Calculated properties

TiSnGeSiO₈ (P1)
functional: DFT (r2SCAN)
remark: doubtful: the cell and its end members may not have kept one structure
energy of mixing from Sn2GeSiO8 and Ti2GeSiO8 in the C2 structure: 5.100 meV/atom